Calculated properties

Crystal; System; Theory; Remark; Result
hydroxylated (101) face of α-cristobalite SiO₂ with 4.9 OH nm⁻² present as single silanols; "band of the rock of CH3 bonded to Si (the highest in wavenumber of 3 such; 3 modes per cell) at the reacting site before the step O-SiMe3* + SiH2Cl2 → O-SiH2Cl* + SiMe3Cl (earlier: SiMe3(NMe2) binds at O-H and loses NMe2 as HNMe2), 1.6 nm² cell"; r²SCAN+rVV10; such values missed their lab check in r2SCAN+rVV10; "harmonic wavenumber of the band's lowest mode 852 cm-1; harmonic wavenumber of the band's highest mode 875 cm-1; harmonic wavenumber (as seen by a field normal to the surface) 873 cm-1; harmonic wavenumber (as seen by a field parallel to the surface) 857 cm-1"
amorphous HfO₂ with a surface OH density of 6.7 nm⁻²; "N atom (in C6H19AlN3; bonded to H, 2 C and Al; donating an H bond to O) of reacted Al(NMe2)3 (turned into C6H19AlN3 (with H from the slab, on Hf and O)), coverage 0.84 per nm²"; HSE06 ΔSCF on r²SCAN+rVV10 geometries; "not checked against measurements; one small patch, and a learned potential made the glass; other products may be lower"; core-level N 1s binding-energy shift (relative to N bonded to 2 C and Al in gaseous Al(NMe2)3) 1.98 eV